{"compound": "rhombohedral Ti₃VC₃N", "space_group": "R3m", "system": "(11-20) surface plane, thickness t = 7.5 Å", "method": "MS-B86bl", "remark": "doubtful: it includes the strain energy of another functional's geometry", "surface energy γ [J/m²]": 3.31}
{"compound": "monoclinic In₃Cu", "space_group": "P2₁/m", "system": "(110) surface plane, thickness t = 3.5 Å", "method": "HSE06 hybrid DFT", "remark": "doubtful: it includes the strain energy of another functional's geometry", "surface energy γ [J/m²]": 0.60}
{"compound": "Ta3Al", "space_group": "Cmcm", "system": "(001) surface, 9.3 Å film", "method": "EAM (force field)", "surface energy γ [J/m²]": 1.63}
{"compound": "PtCu2", "space_group": "I41/amd", "system": "(101) surface, 10.9 Å film", "method": "MEAM (force field)", "surface energy γ [J/m²]": 1.98}